Calculated properties

lithium thallium manganese bromide (Li<sub>2</sub>TlMnBr<sub>6</sub>) in P-1, No. 2, (100) slab, t<sub>film</sub> = 5.2 Å
functional: DFT-HSE06
remark: doubtful: the cells may differ in a second way, such as a distortion that only some of them made, so their differences needn't come from the stated change
electron affinity: 5.82 eV

AlSnS2 in R-3m
functional: SCAN+rVV10
density of states within about 0.2 eV of the Fermi energy: 0.166 states/eV per atom
Fermi velocity averaged over the Fermi surface: 9.193 10⁵ m/s

wurtzite-stannite Cu2ZnGeS4 in Pmn21, orthorhombic, Bi_S (site 1 of 3), 1/16 substitution
functional: DFT-HSE06
theoretical widest DOS gap near the Fermi level E<sub>F</sub>: 0.716 eV
theoretical energy gap between occupied and unoccupied states: 0.716 eV
cell spin magnetic moment: 1 Bohr magnetons
maximum site-projected spin moment: 0.234 Bohr magnetons
measured: undoped Cu2ZnGeS4 (orthorhombic, Pmn21): band gap = 2.2 eV

NbMn<sub>2</sub> Laves phase, neutral Mn monovacancy (site 2 of 2), 36-site supercell, μ_Nb at the Nb-rich limit
functional: OFR2
remark: doubtful: it includes the strain energy of another functional's geometry
energy of formation: 2.21 eV

Mn-Fe-Co-Pt compound MnFe<sub>2</sub>CoPt<sub>2</sub> in P4mm, No. 99
functional: MACE-MPA-0 (machine-learned potential)
polycrystalline shear modulus in the Voigt-Reuss-Hill approximation: 83.86 GPa
Hill-averaged Young's modulus: 212.9 GPa
elastic stiffness c11: 294.2 GPa
elastic stiffness c12: 49.29 GPa
elastic stiffness c13: 125.6 GPa
elastic stiffness c33: 196.8 GPa

calcium lanthanum silver germanide (Ca<sub>2</sub>LaAg<sub>2</sub>Ge<sub>2</sub>), (11-20) thin film, thickness ≈ 11 Å, indices referred to the ordered cell
functional: HSEsol
WF: 3.28 eV

TiPt4S3Se7 in Cm, Sb substituting for Se (site 5 of 7), 14.3% Sb
functional: r2SCAN+D3(BJ)
density of states within about 0.4 eV of the Fermi energy: 0.210 states/eV per atom

Fe-Co-Pd compound Fe<sub>3</sub>Co<sub>2</sub>Pd in P4/mmm, No. 123
functional: EAM (force field)
remark: doubtful: it relaxed to a cell whose proportions differ from the given one's by over 8%
elastic stiffness c44: 113.5 GPa
Poisson's ratio (Hill): 0.350
polycrystalline P-wave velocity: 5.362 km s⁻¹
transverse elastic wave velocity in the polycrystal: 2.578 km s⁻¹
elastic Debye temperature θ<sub>D</sub>: 377.8 K

Co3Pd2Ni3 in P3m1
functional: PBEsol+DMFT
largest screened d-shell local moment in the paramagnetic phase: 1.331 Bohr magnetons
largest instantaneous d-shell magnetic moment: 1.796 Bohr magnetons

yttrium scandium nitride (YScN<sub>2</sub>) in I4<sub>1</sub>/amd, No. 141
functional: HISS
theoretical smallest valence-to-conduction band gap at the same k-point: 1.545 eV

Tl<sub>2</sub>HSBr, (100) thin film, roughly 12 angstroms thick, using the ordered phase's crystallographic axes, outermost thallium atoms replaced by cesium
functional: DFT-PBEsol
theoretical energy band gap: 1.98 eV

cesium tin chloride (Cs<sub>2</sub>SnCl<sub>6</sub>) in P-3m1, No. 164, (10-10) slab, t<sub>film</sub> = 18.7 Å
functional: DFT-r2SCAN
surface energy σ: 0.13 J/m^2

IrAsTe in P21/c, (001) surface, 12.4 Å film
functional: DFT-HSE06
theoretical energy band gap: 0.64 eV

manganese chromium tantalum oxide (MnCr<sub>2</sub>TaO<sub>8</sub>) in Cmmm, No. 65, (100) slab, t<sub>film</sub> = 9.5 Å
functional: DFT-r2SCAN
remark: not the ground state
density of states within about 0.2 eV of the Fermi energy: 0.260 states/eV per atom
spin polarisation of the electronic states near the Fermi level: 100 %
maximum site-projected spin moment: 3.455 Bohr magnetons

Cs2GeF2Cl4 in I4/mmm, (100) surface, 3.5 Å film
functional: DFT-PBEsol
surface energy σ: 0.14 J/m^2

tantalum niobium silicide (Ta<sub>2</sub>Nb<sub>4</sub>Si<sub>5</sub>) in C2/c, No. 15, Hf-on-Ta substitution, 1 out of 8
functional: DFT-HSE06
remark: doubtful: it includes the strain energy of another functional's geometry
substitutional energy: 0.14 eV

Hg2Zn4S3Se3 in P1, Al substituting for Zn (site 2 of 4), 1 in 8
functional: optB88-vdW
theoretical widest DOS gap near the Fermi level E<sub>F</sub>: 0.316 eV
theoretical energy gap between occupied and unoccupied states: 0.000 eV

Ba2ScZrO6 in Fm-3m, Mo substituting for Zr, 1 in 4
functional: MS0
remark: doubtful: it includes the strain energy of another functional's geometry
substitutional energy: 0.11 eV

Cd<sub>4</sub>STe<sub>3</sub> in Pmn2<sub>1</sub>, No. 31
functional: DFT (LDA)
polycrystalline shear modulus in the Voigt-Reuss-Hill approximation: 15.52 GPa
Hill-averaged Young's modulus: 42.14 GPa
Poisson's ratio (Hill): 0.357

Cd<sub>2</sub>HgSSeTe in C2, No. 5
functional: PET-OMat-S (machine-learned potential)
bulk modulus K: 42 GPa

Pd-Au-Al compound Pd<sub>4</sub>Au<sub>3</sub>Al in I4/mmm, No. 139, (100) slab, t<sub>film</sub> = 8.2 Å
functional: DFT-HSE06
remark: doubtful
density of states within about 0.2 eV of the Fermi energy: 0.151 states/eV per atom

Li2CaGe in Fm-3m, (110) surface, 6.9 Å film
functional: DFT-r2SCAN
density of states within about 0.2 eV of the Fermi energy: 0.155 states/eV per atom

strontium bismuth sulfide (Sr<sub>3</sub>BiS<sub>4</sub>) in I4/mmm, No. 139, (100) slab, t<sub>film</sub> = 15.0 Å
functional: DFT-PBEsol
remark: doubtful
WF: 2.21 eV

U2MoWB8 in Amm2
functional: PET-OMat-S (machine-learned potential)
transverse elastic wave velocity in the polycrystal: 4.130 km s⁻¹
elastic Debye temperature θ<sub>D</sub>: 620.5 K

Hf-Zr-Mn compound Hf<sub>6</sub>Zr<sub>2</sub>Mn in P-62m, No. 189, neutral Hf-on-Zr antisite defect, 27-atom supercell, referenced to the pure elements
functional: DFT-r2SCAN
energy of formation: -0.03 eV

Fe-Co compound Fe<sub>4</sub>Co<sub>3</sub> in R-3m, No. 166
functional: DFT (LDA)
theoretical energy band gap: 0.00 eV

ruthenium nickel germanide (RuNiGe<sub>4</sub>) in Fmmm, No. 69, neutral Ru monovacancy, 24-atom supercell, referenced to the pure elements
functional: DFT-HSE06
remark: doubtful: it includes the strain energy of another functional's geometry
energy of formation: 1.93 eV

europium palladium phosphide (EuPdP) in P6<sub>3</sub>/mmc, No. 194, As-on-P substitution, 1 out of 8
functional: DFT-PBEsol
lattice parameter a: 4.128 Å
lattice parameter c: 8.100 Å
mean distance between the dopant and its 3 nearest neighbours: 2.459 Å
volume change per atom: 0.916 %

ScHfIrCo in F-43m
functional: TASK
theoretical energy band gap: 0.00 eV

In<sub>4</sub>S<sub>3</sub>Se<sub>3</sub> in Cm, No. 8, neutral In monovacancy (site 3 of 4), 30-atom supercell, referenced to the pure elements
functional: DFT-PBEsol
energy of formation: 3.64 eV

Y-Ga compound YGa<sub>6</sub> in P4/nbm, No. 125, (101) slab, t<sub>film</sub> = 4.6 Å
functional: DFT-r2SCAN
surface energy σ: 0.90 J/m^2

lanthanum bismuth oxide (La<sub>2</sub>BiO<sub>5</sub>) in P1, No. 1, neutral native O interstitial, 32-site supercell
functional: HLE17
theoretical widest DOS gap near the Fermi level E<sub>F</sub>: 1.661 eV
theoretical energy gap between occupied and unoccupied states: 1.661 eV